Computed values

[RPBE on rescaled r2SCAN geometries] Mo1 Si2 (space group I4/mmm), cleavage through a sheet of Si on Mo sites in the (001) plane, C11b structure, Si coverage 2.44 nm⁻² (1 per 4 primitive cells of the plane), charge-neutral cell, cleaved across a 1.33 Å interplanar gap, Si-terminated on both faces (remark: not checked against measurements): change in the rigid work of separation per Si atom (from the pure crystal's) = -2.35 eV, peak traction (in rigid separation, estimated at r2SCAN's peak opening) = 25.8 GPa, relative change in the peak traction (from the pure crystal's, estimated at r2SCAN's peak opening) = -19.9 %